Simulation summary

We ran r2SCAN on MgIn2O4 (space group Imma, No. 74) and found that its magnetization M is 0.00 Bohr magnetons per atom.

When Rb2Ti2O5 (space group C2/m, No. 12) is calculated with HSE06, the magnetization M is 0.00 Bohr magnetons per atom.